Simulation summary

[HSE06] monoclinic AuLi₇Lu₈O₁₆ in Pm: net magnetization = 0.00 Bohr magnetons per atom
[r2SCAN] triclinic Nb₃O₈W in P1: net magnetization = 0.05 Bohr magnetons per atom
[LDA] rhombohedral HgO₃Ti in R3c: net magnetization = 0.00 Bohr magnetons per atom
[r2SCAN] TlWCl6 in I-4m2: net magnetization = 0.00 Bohr magnetons per atom